Simulation summary

Compound  Symmetry  Functional  Result
tetragonal La-Au-Zn-Al compound La2Au3Zn4Al  No. 115  r2SCAN  mean Bader charge (La) 1.63 e; mean Bader charge (Au) -1.26 e; mean Bader charge (Zn) -0.06 e; mean Bader charge (Al) 0.77 e
rhombohedral Li2FePuO6 (lithium iron plutonium oxide)  No. 146  r2SCAN+U  mean Bader charge (Li) 0.91 e; mean Bader charge (Fe) 1.98 e; mean Bader charge (Pu) 2.76 e; mean Bader charge (O) -1.09 e
tetragonal Cs2RbPaF8 (cesium rubidium protactinium fluoride)  No. 119  r2SCAN  mean Bader charge (Cs) 0.93 e; mean Bader charge (Rb) 0.92 e; mean Bader charge (Pa) 3.28 e; mean Bader charge (F) -0.76 e
CsCl-type YAl  -  r2SCAN  mean Bader charge (Y) 1.34 e; mean Bader charge (Al) -1.34 e
orthorhombic MnGa2TeO8  No. 65  r2SCAN+U  mean Bader charge (Mn) 2.06 e; mean Bader charge (Ga) 2.06 e; mean Bader charge (Te) 3.47 e; mean Bader charge (O) -1.21 e
Cs2MnNp2Se6  C2/m  r2SCAN+rVV10  mean Bader charge (Cs) 0.80 e; mean Bader charge (Mn) 1.20 e; mean Bader charge (Np) 1.92 e; mean Bader charge (Se) -1.11 e
trigonal BaPdPtO6 (barium palladium platinum oxide)  No. 149  r2SCAN  mean Bader charge (Ba) 1.71 e; mean Bader charge (Pd) 1.58 e; mean Bader charge (Pt) 1.92 e; mean Bader charge (O) -0.87 e
cubic MgAgP (magnesium silver phosphide)  No. 216  r2SCAN  mean Bader charge (Mg) 1.65 e; mean Bader charge (Ag) -0.06 e; mean Bader charge (P) -1.59 e
Mn3RuN  Pmmm  r2SCAN  mean Bader charge (Mn) 0.79 e; mean Bader charge (Ru) -0.77 e; mean Bader charge (N) -1.58 e
trigonal Sr3Al2TaO9 (strontium aluminum tantalum oxide)  No. 164  r2SCAN  mean Bader charge (Sr) 1.62 e; mean Bader charge (Al) 2.60 e; mean Bader charge (Ta) 2.97 e; mean Bader charge (O) -1.45 e
rhombohedral ordered Hf0.375Zr0.625N  No. 166  r2SCAN  mean Bader charge (Hf) 2.12 e; mean Bader charge (Zr) 1.92 e; mean Bader charge (N) -2.00 e
tetragonal Sc-Ir-In compound Sc2IrIn8  No. 123  r2SCAN  mean Bader charge (Sc) 1.39 e; mean Bader charge (Ir) -1.36 e; mean Bader charge (In) -0.18 e
monoclinic BaPd2SnS4 (barium palladium tin sulfide)  No. 5  r2SCAN  mean Bader charge (Ba) 1.54 e; mean Bader charge (Pd) 0.12 e; mean Bader charge (Sn) 1.38 e; mean Bader charge (S) -0.79 e
tetragonal Zr-Tc-Zn compound Zr3TcZn2  No. 123  r2SCAN  mean Bader charge (Zr) 1.24 e; mean Bader charge (Tc) -1.58 e; mean Bader charge (Zn) -1.07 e
monoclinic Ba-Ni-Au compound Ba4NiAu  No. 15  r2SCAN  mean Bader charge (Ba) 0.90 e; mean Bader charge (Ni) -1.73 e; mean Bader charge (Au) -1.86 e
hexagonal Rb6MgO4 (rubidium magnesium oxide)  No. 186  r2SCAN  mean Bader charge (Rb) 0.77 e; mean Bader charge (Mg) 1.70 e; mean Bader charge (O) -1.58 e
cubic Cu-Ag-Au compound Cu2AgAu  No. 225  r2SCAN  mean Bader charge (Cu) 0.27 e; mean Bader charge (Ag) 0.00 e; mean Bader charge (Au) -0.54 e
CaTaAs2  R-3m  r2SCAN  mean Bader charge (Ca) 1.38 e; mean Bader charge (Ta) 1.50 e; mean Bader charge (As) -1.44 e
tetragonal Ni-Cu-Be compound Ni3CuBe2  No. 123  r2SCAN  mean Bader charge (Ni) -1.05 e; mean Bader charge (Cu) 0.03 e; mean Bader charge (Be) 1.56 e
tetragonal LuCo2Ge2 (lutetium cobalt germanide)  No. 139  r2SCAN  mean Bader charge (Lu) 1.70 e; mean Bader charge (Co) -0.28 e; mean Bader charge (Ge) -0.57 e
monoclinic C12H8CuN4S2  No. 15  r2SCAN+rVV10  mean Bader charge (Cu) 1.17 e; mean Bader charge (C) 0.26 e; mean Bader charge (N) -1.38 e; mean Bader charge (H) 0.11 e; mean Bader charge (S) 0.19 e
NaBi  P4/mmm  r2SCAN+rVV10  mean Bader charge (Na) 0.81 e; mean Bader charge (Bi) -0.81 e
monoclinic La-Pd-Sn compound La2PdSn2  No. 12  r2SCAN  mean Bader charge (La) 1.42 e; mean Bader charge (Pd) -1.06 e; mean Bader charge (Sn) -0.89 e
trigonal RbKNiH6 (rubidium potassium nickel hydride)  No. 156  r2SCAN+rVV10  mean Bader charge (Rb) 0.81 e; mean Bader charge (K) 0.83 e; mean Bader charge (Ni) 0.42 e; mean Bader charge (H) -0.34 e